Calculated properties

SiC2N4 (space group Pn-3m), (111) plane strained biaxially by +3.6%, remaining dimensions unchanged | GW (G₀W₀@HSE06) (remark: doubtful: the step to a band edge, which was taken from another method's bands, may not hold here) | calculated energy gap: 6.8 eV